Calculated properties

With rMS-RPBEl, we obtain for Hf3C (P6322) a mean density of states in a window of roughly ±0.4 eV centred on EF of 0.856 states/eV per atom. Calculations on Br substituting for S (site 2 of 3) in Ta2PdS6 (C2/m) (1 in 18) with r2SCAN+D3(BJ)-ATM yield a mean density of states in a window of roughly ±0.4 eV centred on EF of 0.158 states/eV per atom. With DFT-PBEsol, we obtain for Zr5S4 (I4/m) (remark: doubtful: the average over energy may be far from the value at the Fermi level itself, and can even change the other way) a mean density of states in a window of roughly ±0.4 eV centred on EF of 0.656 states/eV per atom. With DFT-HSE06, we obtain for substitutional gallium on the aluminum site (Ga_Al) in Zr3AlC2 MAX phase (on 1 of 6 sublattice sites) a mean density of states in a window of roughly ±0.4 eV centred on EF of 0.222 states/eV per atom. Calculations on substitutional silver on the iridium site (Ag_Ir) in IrGa4Al (I4/mcm) (12.5% Ag-doped) with rev-vdW-DF2 yield a mean density of states in a window of roughly ±0.4 eV centred on EF of 0.332 states/eV per atom. Calculations on tungsten on a lattice site (W_Fe) in ferrite (Fe) (on 1 of 32 sublattice sites) with DFT-PBEsol yield a mean density of states in a window of roughly ±0.4 eV centred on EF of 0.866 states/eV per atom, a spin polarisation in the vicinity of the Fermi level of 30.43 %, a total magnetization of the cell of 65.35 μB and a largest local spin magnetic moment μ_spin of 2.392 μB. With DFT-HSE06, we obtain for a neutral germanium-on-silicon antisite (Ge_Si) in SrZn2GeSi (I4mm) (25-site supercell) a mean density of states in a window of roughly ±0.4 eV centred on EF of 0.160 states/eV per atom. With DFT-PBEsol, we obtain for a neutral Mn-on-Ti antisite in Ti2NbMn3 (P4/mmm) (24-atom cell) (remark: doubtful) a mean density of states in a window of roughly ±0.4 eV centred on EF of 0.828 states/eV per atom, a spin polarisation in the vicinity of the Fermi level of -24.04 %, a total magnetization of the cell of 2.583 μB and a largest local spin magnetic moment μ_spin of 1.131 μB. With LAK, we obtain for Ga substituting for B in MgRh3B (Pm-3m) (25% Ga) a mean density of states in a window of roughly ±0.4 eV centred on EF of 0.762 states/eV per atom. With DFT-r2SCAN, we obtain for Co substituting for Ni (next to 8 Fe and 4 Mn) in Mn3Fe6PdNi2 (P4mm) (1 in 8) a mean density of states in a window of roughly ±0.4 eV centred on EF of 0.634 states/eV per atom, a spin polarisation in the vicinity of the Fermi level of -52.78 %, a total magnetization of the cell of 120.8 μB and a largest local spin magnetic moment μ_spin of 3.652 μB. Calculations on substitutional rhodium on the gold site (Rh_Au) in A15 Ti3Au (on 1 of 8 sublattice sites) with DFT (LDA) yield a mean density of states in a window of roughly ±0.4 eV centred on EF of 1.180 states/eV per atom. Calculations on a neutral missing silver atom (V_Ag) (site 2 of 2) in Ag3Ni3TeO8 (C2/m) (30-site supercell) with DFT-HSE06 yield a mean density of states in a window of roughly ±0.4 eV centred on EF of 0.006 states/eV per atom, a total magnetization of the cell of 9 μB and a largest local spin magnetic moment μ_spin of 1.717 μB. With DFT-r2SCAN, we obtain for substitutional arsenic on the selenium site (As_Se) in BeCu2GeSe4 (I-42m) (on 1 of 16 sublattice sites) a mean density of states in a window of roughly ±0.4 eV centred on EF of 0.231 states/eV per atom. Calculations on delta′-Ti2N with r2SCAN+D3(BJ) yield a mean density of states in a window of roughly ±0.4 eV centred on EF of 0.447 states/eV per atom. With TASK, we obtain for a neutral missing scandium atom (V_Sc) (next to 12 Al, 1 La and 3 Sc) in LaSc3Al8 (P3m1) (36-site supercell) a mean density of states in a window of roughly ±0.4 eV centred on EF of 0.484 states/eV per atom. Calculations on a neutral missing gallium atom (V_Ga) (5-fold site) in La2Pt4Ga3Si (C222) (30-site supercell) with DFT-HSE06 yield a mean density of states in a window of roughly ±0.4 eV centred on EF of 0.402 states/eV per atom. With DFT-r2SCAN, we obtain for Cu3Ag3Sn2Sb2 (Pm) (remark: doubtful) a mean density of states in a window of roughly ±0.4 eV centred on EF of 0.373 states/eV per atom. With r2SCAN+SOC, we obtain for Nb substituting for Al (site 2 of 3) in MoAl5 (P6322) (1 in 40) a mean density of states in a window of roughly ±0.4 eV centred on EF of 0.234 states/eV per atom. Calculations on substitutional antimony on the phosphorus site (Sb_P) (6-fold site) in HfCr6P4 (P-6m2) (on 1 of 12 sublattice sites) with r2SCAN+rVV10 yield a mean density of states in a window of roughly ±0.4 eV centred on EF of 0.628 states/eV per atom, a spin polarisation in the vicinity of the Fermi level of 0.80 %, a total magnetization of the cell of 32.58 μB and a largest local spin magnetic moment μ_spin of 2.337 μB. With DFT-PBEsol, we obtain for a neutral Pd vacancy (12-fold site) in Pd2Sn (P-62m) (27-atom cell) a mean density of states in a window of roughly ±0.4 eV centred on EF of 0.320 states/eV per atom. With DFT-r2SCAN, we obtain for NbTi5O12 (C2/m) a mean density of states in a window of roughly ±0.4 eV centred on EF of 0.454 states/eV per atom. Calculations on a neutral Ge vacancy (site 4 of 5) in Ge5Si7C4 (P1) (32-atom cell) with DFT-PBEsol yield a mean density of states in a window of roughly ±0.4 eV centred on EF of 0.177 states/eV per atom. Calculations on substitutional tin on the tantalum site (Sn_Ta) in D022 TaAl3 (I4/mmm) (on 1 of 9 sublattice sites) with DFT-HSE06 yield a mean density of states in a window of roughly ±0.4 eV centred on EF of 0.219 states/eV per atom. With DFT-r2SCAN, we obtain for Fe4Pd3Pt2 (Imm2) a mean density of states in a window of roughly ±0.4 eV centred on EF of 0.682 states/eV per atom and a spin polarisation in the vicinity of the Fermi level of -52.77 %. With r2SCAN+D3(BJ)-ATM+SOC, we obtain for substitutional hafnium on the zirconium site (Hf_Zr) in ScZrRh2 (Fm-3m) (on 1 of 8 sublattice sites) a mean density of states in a window of roughly ±0.4 eV centred on EF of 0.714 states/eV per atom. With DFT-r2SCAN, we obtain for substitutional silicon on the gallium site (Si_Ga) in Ba2Au6ZnGa (R-3m) (on 1 of 4 sublattice sites) a mean density of states in a window of roughly ±0.4 eV centred on EF of 0.399 states/eV per atom. With DFT-r2SCAN, we obtain for ordered CaCuAs0.5Sb0.5 (P-6m2) (remark: doubtful: the average over energy may be far from the value at the Fermi level itself, and can even change the other way) a mean density of states in a window of roughly ±0.4 eV centred on EF of 0.217 states/eV per atom. With PBEsol+SOC, we obtain for ordered Y2Co2In0.5Ga0.5 (P4/m) a mean density of states in a window of roughly ±0.4 eV centred on EF of 0.947 states/eV per atom, a largest local spin magnetic moment μ_spin of 0.444 μB and a maximum absolute local orbital moment of 0.037 μB. Calculations on Ca substituting for Y in MgYScAl (F-43m) (1 in 8) with DFT-HSE06 yield a mean density of states in a window of roughly ±0.4 eV centred on EF of 0.480 states/eV per atom. With DFT-HSE06, we obtain for Sb substituting for Ru (site 1 of 2) in 9R-BaRuO3 (R-3m) (1 in 6) a mean density of states in a window of roughly ±0.4 eV centred on EF of 0.309 states/eV per atom. With MS1, we obtain for LaCu3Ge2 (P63/mmc) a mean density of states in a window of roughly ±0.4 eV centred on EF of 0.380 states/eV per atom. Calculations on substitutional potassium on the barium site (K_Ba) in BaMnAl3 (Pm-3m) (on 1 of 8 sublattice sites) with DFT-PBEsol yield a mean density of states in a window of roughly ±0.4 eV centred on EF of 0.443 states/eV per atom.